First-principles data

Calculations on an O atom (bonded to 4 Zn; 2.91 Å from the defect) at an O vacancy holding one H (charge -1; as H on metal; the missing O was bonded to 2 Ga and 1 Zn; nearest metals Ga at 1.8 Å, Zn at 1.9 Å, Ga at 2.7 Å, Ga at 3.1 Å and Ga at 3.4 Å) in amorphous In-Ga-Zn oxide (In:Ga:Zn = 1:1:4) with LAK on r2SCAN geometries (remark: such values missed their lab check; a learned potential made the glass; it may ionize in a larger cell; metals trap two of the electrons, and in HSE06 such forms are almost never as stable as charge +1) yield a quadrupole coupling C_Q of ¹⁷O of -2.15 MHz.
Calculations on an In atom (neighbours O at 2.05, 2.09, 2.24 and 2.34 Å; H at 1.75 Å; nearest metal In at 3.17 Å; 1.75 Å from the defect) at an O vacancy holding two H (charge 0; as two H on metals; the missing O was bonded to 2 In and 1 Zn; nearest metals In at 2.0 Å, In at 2.4 Å, Zn at 3.2 Å, Ga at 3.3 Å and Ga at 3.6 Å) in amorphous InGaZnO4 with HSE06 ΔSCF on r2SCAN geometries (remark: not checked against measurements; a learned potential made the glass) yield a core-level In 3d binding-energy shift (relative to its element's mean in the defect-free film) of 0.22 eV.
With r2SCAN+rVV10, we obtain for the reaction Hf(CH3)2* + F* + CH4(g) → Hf(CH3)3* + HF(g) at a top Hf atom (originally bonded to 5 F and 1 O) on amorphous HfO2 with 6.7 F per nm² (1.19 nm² cell) (remark: not checked against measurements; a state may be metastable; one patch of a glass that a learned potential made; the surface is metastable, as it has a lower form) a reaction energy of the ligand's uptake of 2.78 eV.
With scalar-relativistic r2SCAN, we obtain for an isolated neutral S–Rh atom pair (sign convention: + for a positive Rh end, state: lowest found) a dipole moment (1.2 Å apart) of 0.82 D, a dipole moment (1.3 Å apart) of 1.12 D, a dipole moment (1.4 Å apart) of 1.28 D, a dipole moment (1.5 Å apart) of 1.44 D, a dipole moment (1.6 Å apart) of 1.65 D and a dipole moment (1.8 Å apart) of 2.25 D.
With spin-polarized r2SCAN+rVV10 on geometries relaxed without spin, we obtain for a metal–ferroelectric–metal stack (P4mm BaTiO3 (001) film, RhAl (001) electrodes with Rh termination, short-circuited) (16 cation planes thick, ending in TiO2 below and BaO above, CsCl-type RhAl strained to fit the film, abrupt single-domain model, polarized toward the top interface) (remark: the same calculation in HSE06 missed its lab check; the electrode is strained by up to 5.7%) an electron barrier (interface that the polarization points away from) of 0.32 eV, an electron barrier (interface that the polarization points toward) of 0.46 eV, a hole barrier (interface that the polarization points away from) of 1.91 eV and a hole barrier (interface that the polarization points toward) of 1.77 eV.
Calculations on monoclinic (P21/c) HfO2 with Sm on 6.25% of the cation sites and compensating vacancies on 1.56% of the O sites (stress-free, one quasi-random Hf30Sm2O63 cell) with r2SCAN+rVV10 (remark: not checked against measurements) yield a Hill bulk modulus of 196 GPa and a Hill shear modulus of 94 GPa.
Calculations on an O vacancy holding one H (charge 0; as H on metal; the missing O was bonded to 2 In and 1 Ga; nearest metals Ga at 1.8 Å, In at 2.3 Å, In at 2.6 Å, In at 3.7 Å and In at 3.7 Å) in amorphous In-Ga oxide (In:Ga = 1:1) with HSE06 hybrid DFT (remark: not checked against measurements; a learned potential made the glass; it may ionize in a larger cell) yield an energy relative to the mean of the two neighbouring charge states (positive if this form is never stable) of 0.31 eV.
With HSE06 hybrid DFT, we obtain for the hydrogen–carbon complex (H_i–C_Si) in 4H-silicon carbide (most favourable atomic arrangement for each defect charge) (remark: not checked against measurements) a lowest principal value of the elastic dipole (positive if it expands the crystal) (charge -1, Fermi level at the valence band top) of -8.8 eV, a middle principal value of the elastic dipole (positive if it expands the crystal) (charge -1, Fermi level at the valence band top) of -8.4 eV and a highest principal value of the elastic dipole (positive if it expands the crystal) (charge -1, Fermi level at the valence band top) of 12.3 eV.
With r2SCAN meta-GGA, we obtain for the 99 O atoms in amorphous indium gallium zinc oxide with an atomic ratio of In:Ga:Zn = 2:1:1 (sample 2, generated by quenching, no defect introduced) (remark: not checked against measurements; a learned potential made the glass) a mean initial-state O 1s binding-energy shift (of the 7 bonded to 2 In and 1 Ga, relative to the mean of all) of 0.02 eV, a mean initial-state O 1s binding-energy shift (of the 14 bonded to 2 In, 1 Ga and 1 Zn, relative to the mean of all) of 0.24 eV, a mean initial-state O 1s binding-energy shift (of the 8 bonded to 2 In and 1 Zn, relative to the mean of all) of -0.32 eV, a mean initial-state O 1s binding-energy shift (of the 5 bonded to 2 In and 2 Zn, relative to the mean of all) of -0.27 eV, a mean initial-state O 1s binding-energy shift (of the 4 bonded to 3 In, relative to the mean of all) of -0.38 eV and a mean initial-state O 1s binding-energy shift (of the 13 bonded to 3 In and 1 Ga, relative to the mean of all) of 0.08 eV.
Calculations on an O atom (bonded to 2 In, 1 Ga and 1 Zn; 3.24 Å from the defect) at an O vacancy holding one H (charge +1; as H on metal; the missing O was bonded to 1 In, 1 Ga and 2 Zn; nearest metals Zn at 1.9 Å, Zn at 2.0 Å, Ga at 2.9 Å, Ga at 3.0 Å and In at 3.7 Å) in amorphous In-Ga-Zn oxide (In:Ga:Zn = 4:2:3) with LAK on r2SCAN geometries (remark: such values missed their lab check; a learned potential made the glass; includes a lasting rearrangement of the glass) yield a quadrupole coupling C_Q of ¹⁷O of -2.95 MHz.
With ωB97M-V/SMD//B3LYP-D4, we obtain for HF attack on a Si(OH)3-N(CH3)2 cluster representing SiCN with Si–N bond rupture in aqueous medium (3 additional explicit water molecules, 1 M etchant, associative mechanism) (remark: this method missed its lab check; the change with temperature is unreliable; ωB97M-V's Si-N barriers are far below those from measured etch rates) a Gibbs energy barrier at 80 °C (largest rise from the reactants or any minimum reached first) of 17.6 kJ/mol and a log10 of the Eyring rate per bond in s⁻¹ (80 °C, 1 mol/L of etchant) of 10.3.
Calculations on the asymmetric (-5 -3 4)/(-3 2 1) boundary between θ-CuAl2 grains misoriented by 31° with carbon in interstitial boundary sites (site ranked 13 of 95 by stability with a machine-learned interatomic potential (1 = most stable), 0.91 solute atoms/nm²) with r2SCAN meta-GGA yield a shortest C-Al distance of 2.00 Å and a Voronoi volume of the C solute of 9.4 Å³.
Calculations on the reaction SiCl2Br(g) + e⁻ → SiClBr⁻(g) + Cl(g) with PBE0-D3(BJ)//ωB97X-D3(BJ) (remark: not checked against measurements) yield a thermochemical threshold energy at 0 K of 1.57 eV.
With ωB97M-V//PBE0-D3(BJ), we obtain for the gas-phase reaction CoHI → Co + HI (remark: not checked against measurements; spin-orbit coupling is treated only roughly) a reaction enthalpy at 298 K of 195.1 kJ/mol, a Gibbs energy of reaction at 298 K and 1 bar of 166 kJ/mol, a Gibbs energy of reaction at 500 K and 1 bar of 146 kJ/mol and a Gibbs energy of reaction at 700 K and 1 bar of 126 kJ/mol.
With r2SCAN+rVV10, we obtain for polar orthorhombic (Pca21) ZrO2 with Al on 3.12% of the cation sites and F on 1.56% of the anion sites (stress-free, one quasi-random Zr31AlO63F cell) a density of 5.955 g/cm³ and an effective polar phonon frequency of 305 cm-1.
With optB88-vdW//r2SCAN+rVV10, we obtain for the reaction Si-H* + SiCl4 → Si-SiCl3* + HCl on Si(100)-2×1:H, with a single H on every dimer atom (1.18 nm² supercell) (remark: not checked against measurements; other bonds change too) a reaction energy (from the separated reactants to the adsorbed products) of 0.08 eV, a reaction energy (from the separated reactants to the separated products) of 0.31 eV and a desorption energy of the gaseous product of 0.22 eV.
Calculations on gaseous Al(NEt2)3 (name: tris(diethylamido)aluminium) with ωB97M-V//ωB97X-D3(BJ) yield a N 2p share of the orbital emptied by vertical ionization of 75 %, a H 1s share of the orbital emptied by vertical ionization of 12 %, a C 2p share of the orbital emptied by vertical ionization of 8 % and a root-mean-square radius of the orbital emptied by vertical ionization of 1.9 Å.
With harmonic transition-state theory on RPBE//rev-vdW-DF2, we obtain for the reaction C2H5* + O* → C2H4* + OH* on Ru(10-11) (remark: a lower path, on which other bonds change too, may exist) a log10 of the forward rate constant in s⁻¹ (200 °C, per site at unit coverages) of -0.5, a log10 of the forward rate constant in s⁻¹ (300 °C, per site at unit coverages) of 1.7, a log10 of the forward rate constant in s⁻¹ (400 °C, per site at unit coverages) of 3.4 and a log10 of the backward rate constant in s⁻¹ (300 °C, per site at unit coverages) of 4.3.
Calculations on gaseous AlCl3(C2H4) (name: trichloro(ethylene)aluminium) with ωB97X-D3(BJ) yield a Al-Cl distance (center to ligand) of 2.096 Å, a Al-C distance (center to ligand) of 2.534 Å, a smallest C2H4-Al-Cl angle of 96 degrees, a largest C2H4-Al-Cl angle of 102 degrees and a Cl-Al-Cl angle of 117 degrees.
Calculations on F on O's site in a stack of orthorhombic Hf0.5Zr0.5O2 between W(001) electrodes with 6.0 more O per nm² (site coordinated to 1 W and 2 Zr, 2.4 Å from the electrode's surface plane at interface 1, 7.5×10¹³ cm⁻²) with r2SCAN meta-GGA (remark: one site in one model) yield a number of Bader electrons that the electrode gains from the defect of 0.48, a length of the F atom's shortest bond, to Zr of 2.05 Å and a Bader charge of the F atom of -0.79 e.
With r2SCAN ΔSCF on HSE06 geometries, we obtain for an added F atom (bonded to 1 Si at 1.64 Å; 0.9 Å into the Si from the interface) at a Si dangling bond (backed by three Si, a centre of the Pb family) with added F (charge 0; 0.9 Å into the Si from the interface) in a stack of Si4O5N2 on Si(001) (remark: atoms' shifts narrowly missed their lab check; one small model of the interface) a core-level F 1s binding energy (from the valence band maximum of Si, calibrated to one measured line) of 685.20 eV.
Calculations on atomic F adsorbed on GaN(0001), with three F for every four top Ga atoms (surface coverage 0.95 /nm²) with HSE06-D3//r2SCAN+rVV10 (remark: not checked against measurements; the program warned about an electronic state; a self-trapped state could be lower; the gap nearly closes, so it's sensitive to the cell and method; the slab has an unscreened polarization field; a bond of the surface opens) yield an adsorption energy (negative if bound) of -1.77 eV and an adsorption energy (against half a free F2 molecule) of -1.00 eV.
With r2SCAN+rVV10, we obtain for the band of the symmetric Hf-N stretch of N bonded to two C and Hf (mixed with the rock of CH3 bonded to C; skeletal bend at N bonded to two C and Hf; one mode per cell) at the reacting site after the step Hf(NEtMe)4 → Hf(NEtMe)3* + NEtMe* on bare α-quartz SiO2(0001), closed by siloxane bridges (cell area 1.4 nm²) (remark: such values missed their lab check in r2SCAN+rVV10; the product may have lower forms) a harmonic wavenumber of 572 cm-1 and a harmonic wavenumber with D in place of H of 497 cm-1.
With rev-vdW-DF2, we obtain for the reaction cyclo[CH(SiH)CHCHCHCH]* → cyclo[CH(Si)CHCHCHCH]* + H* on Si-terminated TiSi(210) (axes b < c < a) (remark: this method missed its lab check) an activation barrier from the adsorbed reactant of 0.57 eV.
With HSE06 on r2SCAN geometries, we obtain for a Ga atom (neighbours O at 1.86, 1.88, 1.89 and 1.92 Å; nearest metal Ga at 2.99 Å; 3.99 Å from the defect) at an O vacancy holding one H (charge 0; as H on metal; the missing O was bonded to 3 Ga; nearest metals Ga at 1.2 Å, Ga at 1.8 Å, Ga at 2.5 Å, Ga at 3.1 Å and Ga at 3.2 Å) in amorphous Ga2O3 (remark: not checked against measurements; a learned potential made the glass; this method's Ga and In couplings were 30 to 70% too small in two measured radicals; the isotropic part lacks core polarization; this form is never the stable one in HSE06) an isotropic ⁶⁹Ga hyperfine coupling of 34.3 MHz, a principal ⁶⁹Ga hyperfine value (smallest in size) of 32.1 MHz, a principal ⁶⁹Ga hyperfine value (middle in size) of 33.0 MHz and a principal ⁶⁹Ga hyperfine value (largest in size) of 37.7 MHz.
With ωB97M-V//ωB97X-D3(BJ), we obtain for PtCl2(CO) + SiH4 → PtH(SiH3)Cl2(CO) (gas phase, oxidative addition) (remark: this method missed its lab check on transition metals' reaction enthalpies; a species has a lower, rearranged form; the bond is only partly broken in the product) a reaction enthalpy at 298 K of -124.5 kJ/mol, a Gibbs energy of reaction at 100 °C and 1 bar of -71.9 kJ/mol, a Gibbs energy of reaction at 200 °C and 1 bar of -57.7 kJ/mol, a Gibbs energy of reaction at 300 °C and 1 bar of -43.6 kJ/mol and a Gibbs energy of reaction at 400 °C and 1 bar of -29.8 kJ/mol.
With r2SCAN meta-GGA, we obtain for rhombohedral LiNbO3 (LN) [R3c] (LiNbO3 prototype, uniaxial deformation normal to the (11-20) plane, zero transverse strain) an in-plane normal stress (along [1-100], at the highest stress, positive in tension) of 2.56 GPa and an in-plane normal stress (perpendicular to [1-100] in the plane, at the highest stress, positive in tension) of 2.91 GPa.
Calculations on an isolated slab with 8 metal-atom layers built from bulk ferroelectric Pca21 ZrO2 in the (101) orientation (polarized along c, with OH⁻ and H⁺ bound to the positive and negative surfaces respectively, each at a coverage of 1 per 37 Å²) with r2SCAN+rVV10 (remark: not checked against measurements) yield a change from the bulk in the spacing between cation layers 7 and 8 (counted from the polarization's positive face) of -10.4 %.
With PBEsol on rescaled r2SCAN geometries, we obtain for a freestanding 0.54-nm-thick (010)-oriented thin film of orthorhombic PtSi (platinum silicide) [Pnma] (3-atomic-layer-thick film) a density of states at the Fermi level of 0.342 states/(eV atom).
With r2SCAN meta-GGA, we obtain for an extra Bi atom in fluorosilicate glass (SiOF) with 7% F (charge 0, mean over cells) (remark: not checked against measurements; the glass is a bond-switching model; charge or spin leaves the guest in some cells) a barrier to migrate 10 Å from its lowest site of 2.01 eV.
Calculations on the gas-phase reaction ZnBr2 + H2O → ZnBr(OH) + HBr with ωB97M(2)//PBE0-D3(BJ) (remark: not checked against measurements) yield a reaction enthalpy at 298 K of 102.2 kJ/mol.
Calculations on the aqueous cleavage of the Si-O bond of SiF3-OSi(OH)3 (a cluster model of SiO2) by water (helped by ethylenediamine) (3 further explicit waters, etchant at 1 mol/L, associative path) with PBE0-D3(BJ)/SMD//B3LYP-D4 (remark: this method missed its lab check) yield a Gibbs energy barrier at 25 °C (largest rise from the reactants or any minimum reached first) of 47.0 kJ/mol and a log10 of the Eyring rate per bond in s⁻¹ (25 °C, 1 mol/L of etchant) of 4.6.